Crystal & Symmetry & Functional & Refractive index extrapolated to infinite wavelength & Electronic dielectric constant & Optical constant n at 589 nm & Zero-frequency electronic birefringence Δn(0) & Δn at 589 nm & Abbe value \\
\hline
TlPaCl$_{6}$ & C2/m, No. 12 & r2SCAN+rVV10 shifted to the HSE06 gap & 1.89 & 3.56 & 1.94 & 0.026 & 0.029 & 24 \\